According to DFT (PBE), P incorporated on the Si sublattice (PSi) (site 4 of 5) in SiC in P3m1 (dopant: P, 2.86%) (remark: doubtful) has a net spin moment of the cell of 0.207 μB and a largest spin moment on one atom of 0.002 μB.
At the HSEsol level, a neutral La-on-Fe antisite in SrLaFe2O6 in R32 (40-atom cell) shows a net spin moment of the cell of 25 μB and a largest spin moment on one atom of 3.766 μB.
At the DFT (PBEsol) level, Sb incorporated on the Ge sublattice (SbGe) in Mg2Zn2SiGeS8 in C2/m (1 in every 4 substituted) (remark: doubtful: the moment doesn't fit the electron count, so bands are partly filled on this k-mesh) shows a net spin moment of the cell of 0.554 μB and a largest spin moment on one atom of 0.068 μB.
At the DFT (PBEsol) level, a neutral In-site vacancy (VIn) in InGa2P3 in P21 (24 atoms/cell) (remark: doubtful) shows a net spin moment of the cell of 0.035 μB and a largest spin moment on one atom of 0.005 μB.
According to r2SCAN meta-GGA, a neutral Si-site vacancy (VSi) in GeSiO4 in P2/c (24 atoms/cell) has a net spin moment of the cell of 4 μB and a largest spin moment on one atom of 0.567 μB.
According to r2SCAN meta-GGA, a neutral F interstitial in Ca2Ti2MnO8 in C2/m (26-atom cell) has a net spin moment of the cell of 5 μB and a largest spin moment on one atom of 2.324 μB.
According to r2SCAN meta-GGA, Te substituting for Se in NaCrSe2 in R-3m (1 in 14) has a net spin moment of the cell of 21 μB and a largest spin moment on one atom of 2.981 μB.
At the DFT-LDA level, P incorporated on the Se sublattice (PSe) (site 2 of 2) in In4TeSe2S in P3m1 (dopant: P, 25%) (remark: doubtful) shows a net spin moment of the cell of 0.140 μB and a largest spin moment on one atom of 0.041 μB.
At the PBE+D3 level, Al incorporated on the Si sublattice (AlSi) (site 3 of 3) in Sn2GeSi3N8 in Pm (1 in every 6 substituted) (remark: doubtful: the moment doesn't fit the electron count, so bands are partly filled on this k-mesh) shows a net spin moment of the cell of 0.776 μB and a largest spin moment on one atom of 0.165 μB.
According to PBE+D3(BJ), a neutral W vacancy in WMoS4 in R3m (24-atom cell) (remark: doubtful: the moment doesn't fit the electron count, so bands are partly filled on this k-mesh) has a net spin moment of the cell of 0.985 μB and a largest spin moment on one atom of 0.126 μB.
According to DFT (PBE), N substituting for O (site 5 of 5) in Pb2HfSnO6 in Amm2 (8.33% N) has a net spin moment of the cell of 1 μB and a largest spin moment on one atom of 0.494 μB.
At the HSE06@PBE level, a neutral Y-site vacancy (VY) in YTaO4 in P21 (24 atoms/cell) (remark: doubtful) shows a net spin moment of the cell of 1 μB and a largest spin moment on one atom of 0.240 μB.
According to optB86b-vdW, a neutral Ga vacancy (4-fold site) in Ga2Al2GeO8 in Cm (26-atom cell) has a net spin moment of the cell of 2.999 μB and a largest spin moment on one atom of 0.568 μB.
According to DFT-LDA, Ti substituting for Tl in Tl3AsSe3 in R3m (1 in 12) (remark: doubtful: the moment doesn't fit the electron count, so bands are partly filled on this k-mesh) has a net spin moment of the cell of 0.753 μB and a largest spin moment on one atom of 0.336 μB.
At the DFT-LDA level, Cd incorporated on the Ga sublattice (CdGa) (site 3 of 3) in InGaP2 in P3m1 (dopant: Cd, 11.1%) (remark: doubtful) shows a net spin moment of the cell of 0.249 μB and a largest spin moment on one atom of 0.047 μB.
According to optB88-vdW, a neutral Cl vacancy in BaHCl in P4/nmm (24-atom cell) has a net spin moment of the cell of 1 μB and a largest spin moment on one atom of 0.185 μB.
At the DFT (PBE) level, a neutral Cd-site vacancy (VCd) (site 1 of 4) in Cd2HgS3 in P3m1 (36 atoms/cell) (remark: doubtful) shows a net spin moment of the cell of 0.475 μB and a largest spin moment on one atom of 0.136 μB.
According to PBE+D3(BJ), a neutral In-site vacancy (VIn) in InGaSeTe in R3m (+1% biaxial epitaxial strain on (0001) (ordered-phase indexing), 28-atom simulation cell) (remark: doubtful) has a net spin moment of the cell of 0.208 μB and a largest spin moment on one atom of 0.023 μB.
At the DFT (PBEsol) level, Bi incorporated on the Sn sublattice (BiSn) in SnSiO4 in Cmmm (+2% biaxial strain in the (001) plane ({001} in the parent tetragonal cell), 1/4 doping) (remark: doubtful) shows a net spin moment of the cell of 0.249 μB and a largest spin moment on one atom of 0.055 μB.
According to PBE+U, Zn incorporated on the Ni sublattice (ZnNi) (site 1 of 2) in InSbNi2O6 in R3 (dopant: Zn, 25%) (remark: not the ground state) has a net spin moment of the cell of 6 μB and a largest spin moment on one atom of 1.805 μB.
At the r2SCAN meta-GGA level, Sn substituting for Al (site 1 of 2) in ScInAl2O6 in R3 (1 in 8) (remark: doubtful) shows a net spin moment of the cell of 0.407 μB and a largest spin moment on one atom of 0.031 μB.
According to DFT (PBE), Cd incorporated on the Al sublattice (CdAl) in Ga3AlN4 in P3m1 (biaxial ε_∥ = +3% on (0001), doping level 1/4) (remark: doubtful) has a net spin moment of the cell of 0.954 μB.
At the PBE+D3 level, Ba incorporated on the K sublattice (BaK) in KNO3 in R3m (1 in every 7 substituted) shows a net spin moment of the cell of 1 μB and a largest spin moment on one atom of 0.118 μB.
At the DFT (PBEsol) level, O incorporated on the F sublattice (OF) in SrCa3F8 in Pm-3m (dopant: O, 6.25%) shows a net spin moment of the cell of 1 μB and a largest spin moment on one atom of 0.825 μB.
At the DFT (PBEsol) level, a neutral Zn-site vacancy (VZn) (next to 4 S) in HgZnSSe in R3m (48 atoms/cell) (remark: doubtful) shows a net spin moment of the cell of 0.485 μB and a largest spin moment on one atom of 0.042 μB.
At the optB88-vdW level, P incorporated on the S sublattice (PS) (site 4 of 4) in HfTiS4 in Pc (1 in every 16 substituted) (remark: doubtful: the moment doesn't fit the electron count, so bands are partly filled on this k-mesh) shows a net spin moment of the cell of 0.711 μB and a largest spin moment on one atom of 0.248 μB.
At the r2SCAN meta-GGA level, Ga incorporated on the Si sublattice (GaSi) (site 1 of 2) in YSi2NbO8 in I-4m2 (dopant: Ga, 25%) shows a net spin moment of the cell of 1 μB and a largest spin moment on one atom of 0.134 μB.
At the DFT (PBEsol) level, Ga substituting for Ge in SiGe2N4 in I-42d (1 in 8) shows a net spin moment of the cell of 0.999 μB and a largest spin moment on one atom of 0.074 μB.
According to r2SCAN meta-GGA, a neutral Na-site vacancy (VNa) in Na2Cu2TeO6 in C2/m (33 atoms/cell) has a net spin moment of the cell of 1 μB and a largest spin moment on one atom of 0.677 μB.
According to DFT (PBE), neutral Li on the Se site (LiSe) in Li3PS2Se2 in P-421m (32 atoms/cell) (remark: doubtful) has a net spin moment of the cell of 0.333 μB and a largest spin moment on one atom of 0.057 μB.
According to DFT (PBEsol), Cd incorporated on the Ga sublattice (CdGa) (3-fold site) in Ga2CS in R3m (1 in every 14 substituted) (remark: doubtful: the moment doesn't fit the electron count, so bands are partly filled on this k-mesh) has a net spin moment of the cell of 0.552 μB and a largest spin moment on one atom of 0.055 μB.
According to DFT (PBEsol), a neutral In-site vacancy (VIn) in Cu2InGaO4 in P-3m1 (32 atoms/cell) has a net spin moment of the cell of 2.999 μB and a largest spin moment on one atom of 0.223 μB.